Calculated properties

## 6-atom rhodium cluster supported on hydroxylated α-Al2O3(0001) bearing 15.3 bridging OH per square nanometre, not reacted with the substrate
r2SCAN+rVV10 results
remark: this method missed its lab check; the flat form isn't level
energy of the heaped or upright form less the flat-lying form: -2.59 eV

## beta-Ga2O3, nitrogen interstitial (N_i), charge 0, spin 1/2, about C1 symmetry, nucleus: O with 3 Ga at 1.83 to 1.94 Å, 2.88 Å from the atom with the most spin
PBEsol on HSE06 geometries results
isotropic ¹⁷O hyperfine coupling a: -5.92 MHz
axial ¹⁷O hyperfine coupling b (A∥ = a + 2b): -2.66 MHz
quadrupole coupling eQVzz/h of ¹⁷O: 5.44 MHz
net spin on the atom (in its Voronoi cell): 0.017 electrons

## bixbyite In2O3 [Ia-3], vacancy of O, net spin 0 μB at charge +2 and 1 μB at charge +1
HSE06 results
remark: such values missed their lab check
relaxation energy (charge +2, from the geometry of charge +1): 0.51 eV
Huang Rhys factor (charge +2, from the geometry of charge +1): 15
effective phonon energy (charge +2, along the +2/+1 configuration coordinate): 24 meV
effective phonon energy (charge +1, along the +2/+1 configuration coordinate): 15 meV

## amorphous InGaZnO4 (a-InGaZnO4), O atom (bonded to 1 In, 2 Ga and 1 Zn; 3.61 Å from the defect) at interstitial H (charge -1; as H on metal; nearest metals Zn at 1.7 Å, Ga at 1.7 Å, Ga at 3.1 Å, In at 3.4 Å and In at 3.4 Å)
r2SCAN results
remark: such values missed their lab check; a learned potential made the glass; usually not the lowest form at this charge; includes a lasting rearrangement of the glass; the sign means little, as η is near 1
quadrupole coupling C_Q of ¹⁷O: -0.60 MHz
field-gradient asymmetry η: 0.95

## non-crystalline In–Ga–Zn oxide with [In]:[Ga]:[Zn] = 1:4:1, Ga atom (neighbours O at 1.86, 1.86 and 1.88 Å; H at 1.60 Å; nearest metal Ga at 3.02 Å; 1.6 Å from the defect) at an O vacancy holding two H (charge 0; as two H on metals; the missing O was bonded to 3 Ga; nearest metals Ga at 1.8 Å, Ga at 2.0 Å, Ga at 2.4 Å, Ga at 2.8 Å and Zn at 3.2 Å)
r2SCAN ΔSCF results
remark: not checked against measurements; a learned potential made the glass
core-level Ga 2p binding-energy shift (relative to its element's mean in the defect-free film): -0.01 eV

## ScF3(100) at its fivefold site, reaction Sc* + 3 F* + Hacac(g) → Sc vacancy + ScF2(acac)(g) + HF(g) at a top Sc atom (originally bonded to 5 F), 1.62 nm² cell
HSE06-D3(BJ)//r2SCAN+rVV10 results
remark: r2SCAN+rVV10 missed its lab check on which materials etch; the vacancy's form may be peculiar to r2SCAN+rVV10
overall reaction energy per atom removed: 4.90 eV

## the aqueous cleavage of the Si-N bond of Si(OH)-NH at a corner of the cage Si4(NH)6, whose other corners bear H (a cluster model of silicon nitride) by HF, 3 further explicit waters, etchant at 1 mol/L, associative path
ωB97M-V/SMD//B3LYP-D4 results
remark: this method missed its lab check; ωB97M-V's Si-N barriers are far below those from measured etch rates
Gibbs energy barrier at 25 °C (largest rise from the reactants or any minimum reached first): 15.0 kJ/mol
log10 of the Eyring rate per bond in s⁻¹ (25 °C, 1 mol/L of etchant): 10.2

## gas-phase reaction [Mg(SH)2]2 → 2 Mg(SH)2
a collision-limit estimate on ωB97M-V//PBE0-D3(BJ) results
remark: not checked against measurements
log10 of an upper bound on the high-pressure rate constant in s⁻¹ (200 °C): -0.6
log10 of an upper bound on the high-pressure rate constant in s⁻¹ (300 °C): 2.7
log10 of an upper bound on the high-pressure rate constant in s⁻¹ (400 °C): 5.1